Simulation summary

Bi2WO6 (Aea2), gap: HSE06, wavelength: 532, pitch: 239, height: 266 by r²SCAN with the gap of HSE06, with independent particles => 532 nm refractive index (RI) of the film 2.44, extinction coefficient k of the film at 532 nm 0.00
thallium lead zirconium selenide (Tl2PbZrSe4) (C2/c, #15), gap: own, wavelength: 532, pitch: 239, height: 266 by r²SCAN, with independent particles => 532 nm refractive index (RI) of the film 4.59, extinction coefficient k of the film at 532 nm 1.07
O11Sb4Ta2 (P-1, #2), gap: G0W0, wavelength: 532, pitch: 239, height: 266 by r²SCAN with the gap of G0W0 from r²SCAN, with independent particles => 532 nm refractive index (RI) of the film 2.24, extinction coefficient k of the film at 532 nm 0.00
strontium bismuth titanium oxide (Sr2Bi4Ti5O18) (Aea2, #41), gap: own, wavelength: 532, pitch: 239, height: 266 by r²SCAN with the gap of HSE06, with independent particles => 532 nm refractive index (RI) of the film 2.40, extinction coefficient k of the film at 532 nm 0.00